Simulation summary

HSEsol gives a 2D sheet of Sb<sub>6</sub>Se<sub>2</sub>Te<sub>7</sub> in Cm (1L) (remark: doubtful) an electron affinity (EA) of 4.23 eV.

GGA-PBEsol predicts that the (010) surface of Ca2CdSb2 in Pnma (6.9 Å film) has an electron affinity (EA) of 3.90 eV.

HSE gives the (001) surface of Gd<sub>2</sub>ZrO<sub>5</sub> (gadolinium zirconium oxide) in Cmcm (16.3 Å thick layer) an electron affinity (EA) of 0.94 eV.

HSE predicts that the (010) Pb<sub>3</sub>S<sub>2</sub>Se surface in P2<sub>1</sub>/m (8.4 Å thick layer) has an electron affinity (EA) of 3.02 eV.

r²SCAN gives the (001) surface of Ba3Si2As4 in C2/c (6.5 Å film) an electron affinity (EA) of 2.66 eV.

BLYP predicts that the Rb2PdI6 (101) surface in I4/m, #87 (6.3 Å film) has an electron affinity (EA) of 4.73 eV.

GGA-PBEsol predicts that the (010) surface of LiP in P21/c (4.9 Å film) has an electron affinity (EA) of 4.21 eV.

GGA-PBEsol gives the (100) ordered Rb<sub>0.5</sub>Li<sub>0.5</sub>Br surface in Immm (6.4 Å thick layer) an electron affinity (EA) of 1.98 eV.